Simulation summary

pyrochlore tungstia was studied in r²SCAN, where its theoretical density equals 5.73 g/cm^3, its energy relative to competing phases equals 50 meV per atom and its cohesive energy per atom equals 6.39 eV/atom. Measurements on WO3 (P21/c) find a density of 7.16 g/cm³ (specific gravity) and a cohesive energy of 2439.8 kJ/mol (atomisation enthalpy at 298 K).